Simulation summary

A sheet of Sn3Se4S2 (-1% uniaxial strain in its plane, at right angles to a shortest lattice vector) was studied in GGA-PBEsol, where its mean electron effective mass equals 0.33 electron masses.